First-principles data

At the WC level, AgPdNb (space group I4mm, #107) (in the ZrPdAg lattice) shows a computed VBM–CBM gap of 0.00 eV.